formula, case, functional, remark, initial-state O 1s core-level shift (CLS) from the mean O binding energy in the defect-free film [eV], initial-state O 1s core-level binding energy shift relative to the same atom in the defect-free structure [eV]
low-density a-InGaZnO4 (ρ = 5.53 g/cm³), "O atom (neighbours Zn at 1.98 Å (which has 4 O), Zn at 1.99 Å (4 O), In at 2.08 Å (5 O), In at 2.38 Å (4 O); 3.69 Å from the defect) at an O vacancy holding one H (charge -1; as H on metal; the missing O was bonded to 3 In and 1 Zn; nearest metals In at 1.7 Å, Zn at 2.0 Å, In at 2.5 Å, In at 2.7 Å and In at 2.8 Å)", r2SCAN, "not checked against measurements; a learned potential made the glass; it may ionize in a larger cell; metals trap two of the electrons, and in HSE06 such forms are almost never as stable as charge +1; without the cell's charged background, about 0.2 eV higher per unit of positive charge; with the core hole its sign may differ", -0.18, -0.55